[PW91] trigonal Co2Mn in P-3m1, no. 164: lowest zone-centre optic mode frequency (negative when imaginary) = 133.8 cm^-1
[Stillinger-Weber (force field)] CdHgSe2 in P3m1, +1.5% uniaxial strain along [1-100]: lowest zone-centre optic mode frequency (negative when imaginary) = 58.37 cm^-1
[GGA-PBEsol] tetragonal WSi2 in I4/mmm, +1.2% uniaxial strain along [110]: lowest zone-centre optic mode frequency (negative when imaginary) = 245.6 cm^-1
[PET-OMAD-S (machine-learned potential)] SnPb2CGe2 in I-4m2: lowest zone-centre optic mode frequency (negative when imaginary) = 33.27 cm^-1
[EAM (force field)] rhombohedral Co2FeNi in R-3m, no. 166: lowest zone-centre optic mode frequency (negative when imaginary) = 86.60 cm^-1
[PBE+D3(BJ)] hexagonal MoSe4W in P-6m2, no. 187: lowest zone-centre optic mode frequency (negative when imaginary) = 28.77 cm^-1
[PET-OMat-S+D3(BJ) (machine-learned potential)] GaInSe2, two-dimensional crystal: lowest zone-centre optic mode frequency (negative when imaginary) = 41.96 cm^-1
[PET-OMat-S (machine-learned potential)] orthorhombic Bi2GeSeTe3 in Imm2, no. 44: lowest zone-centre optic mode frequency (negative when imaginary) = -66.67 cm^-1
[GGA-PBE] orthorhombic Mg3O4Zn in Imm2, no. 44, -1% uniaxial strain along [100]: lowest zone-centre optic mode frequency (negative when imaginary) = 161.0 cm^-1, one-third of the trace of the high-frequency dielectric tensor = 3.344, long-wavelength index of refraction (isotropic average) = 1.829
[SevenNet-0+D3(BJ) (machine-learned potential)] Cu2InGaO4 in Pmma: lowest zone-centre optic mode frequency (negative when imaginary) = 31.61 cm^-1
[DFT-LDA] KScO2 in R-3m, -1.5% uniaxial strain along [1-100]: lowest zone-centre optic mode frequency (negative when imaginary) = 139.3 cm^-1
[GGA-PBEsol] L12-ordered AuFe3: lowest zone-centre optic mode frequency (negative when imaginary) = 135.0 cm^-1
[GGA-PBEsol] tetragonal Al2AsP in P-4m2, no. 115, -1% uniaxial strain along [110]: lowest zone-centre optic mode frequency (negative when imaginary) = 82.79 cm^-1
[PET-OMat-S (machine-learned potential)] rhombohedral AlO3Y in R-3c, no. 167: lowest zone-centre optic mode frequency (negative when imaginary) = 35.82 cm^-1
[PET-OMAD-S+D3(BJ) (machine-learned potential)] monoclinic AsGa4In2P5 in Cm, no. 8: lowest zone-centre optic mode frequency (negative when imaginary) = 33.16 cm^-1
[MACE-MPA-0 (machine-learned potential)] CoPtSn4 in P4/mmm: lowest zone-centre optic mode frequency (negative when imaginary) = 66.51 cm^-1